Q: What does PBEsol+DMFT give for AuIn2Ni3 (P6/mmm)?
A: The largest local d moment surviving at long times in the paramagnet is 0.133 μB, the maximum instantaneous local moment of a d shell is 0.997 μB and the mass enhancement m*/m is 1.462.

Q: What does PBEsol give for YRu3AlSb (P-6m2)?
A: The V/N is 17.8 Å3/atom.

Task: estimate the WC result for Ba2In6Cd (P-3m1).
Answer: density of states N(E) averaged over approximately EF ± 0.2 eV 0.513 states/eV per atom

Q: What does vdW-DF2 give for CePtSi (P63/mmc)?
A: The V/N is 22.5 Å3/atom.

Task: estimate the PBEsol result for O4SrV2 (Cmcm).
Answer: formation enthalpy -2.47 eV per atom

Task: estimate the sX-LDA result for BaZrPI (R3m).
Answer: ⟨vF⟩ 1.934 10⁵ m/s

Task: estimate the SevenNet-l3i5 (machine-learned potential) result for Pt5SbSn (P4/mmm) (at 12 GPa).
Answer: V/N 17.1 Å3/atom

Q: What does r2SCAN give for Al3Cu4 (I4/mmm) (uniaxial strain ε = -1% along [001])?
A: The length of lattice vector a is 3.113 Å, the cell parameter along the c axis is 18.44 Å, the ρ is 6.226 g cm⁻³, the ⟨dNN⟩ is 2.513 Å, the minimum distance from Al to its nearest neighbors is 2.499 Å and the maximum first-shell bond length around aluminum is 3.113 Å.
In the lab, unstrained Al3Cu4 (ζ) shows a density of 5.6 g/cm³.

Task: estimate the PBEsol result for CsF6LiZr (P312) (-1.5% (0001) biaxial strain).
Answer: V/N 18.2 Å3/atom

Task: estimate the PBEsol+D3 result for BaCl3Rb (R-3) (remark: doubtful).
Answer: harmonic average of the effective mass of holes over crystal directions 5.127 m_e

Task: estimate the SOGGA11-X result for CCl2F3I (Cmce) (+2.4% uniaxial strain along [001], other dimensions held).
Answer: calculated direct gap Eg,dir 5.287 eV

Q: What does PBEsol give for YGaAl2N4 (C2/m) (on the lattice of InGaAl2N4)?
A: The harmonic average of the effective mass of holes over crystal directions is 0.514 m_e.

Q: What does r2SCAN+rVV10 give for C12H8N4O2 (C2/m)?
A: The calculated Eg is 1.32 eV.

Task: estimate the PBEsol result for Ga2MgMnRu4 (P4/mmm).
Answer: lowest zone-centre optic mode frequency (negative when imaginary) 71.81 cm-1

Q: What does SevenNet-0 (machine-learned potential) give for Ga2In2N5Y (Immm) (remark: without LO-TO splitting)?
A: The top zone-centre optical mode is 518 cm-1.

Q: What does ωB97X give for Ag2AlCl6Na (R3)?
A: The calculated Eg is 9.34 eV.